Computed values

Crystal; Space group; System; Functional; Remark; Result
monoclinic MgInAlO₄; Cm; Si_Al (4-fold site), 1-in-4 replacement; LDA; doubtful; "M_tot per cell 0.000 μ_B; maximum atom-resolved spin moment 0.000 μ_B"
rhombohedral NaAg₂InCl₆; R3; -; r2SCAN; -; ΔHf -1.23 eV/atom
IrRh2In3; Cmmm; (010) surface, 6.6 Å film; PBEsol; -; workfunction 4.69 eV
hexagonal ScPd₂Sn; P6₃/mmc; -; r2SCAN; -; ΔHf -0.85 eV/atom
Nb4Ru5Co; C2/m; -; PET-OMat-S (machine-learned potential); -; ΔHf -0.17 eV/atom
Pt2GeSi; Pmma; (100) surface, 4.9 Å film; r2SCAN+rVV10; -; DOS within ~0.2 eV of EF 0.169 states/eV per atom
(110) orthorhombic Ag₇Al₃ surface; Pmm2; 9.4 Å thin film; HSE06; doubtful: it includes the strain energy of another functional's geometry; γ_surf 0.71 J m⁻²
Au6Cu7; R-3m; (10-11) surface, 12.6 Å film; BEEF-vdW; -; workfunction 4.91 eV
monoclinic Ca₃PdZn₈; C2/m; Cd_Ca (16-fold site), 1-in-9 replacement; PBEsol; -; substitution energy 0.46 eV
orthorhombic Li₃CdTi₄Al₄Ga₄; Fmm2; -; r2SCAN-L; -; DOS within ~0.4 eV of EF 0.397 states/eV per atom
(112̄0) rhombohedral SrCaNI surface; R3̄m; 7.7 Å thin film; r2SCAN; -; valence band maximum below the vacuum level 3.41 eV
Ti3TaAl2C2; P3m1; (11-20) surface, 4.6 Å film; HSE06; doubtful: it includes the strain energy of another functional's geometry; γ_surf 2.79 J m⁻²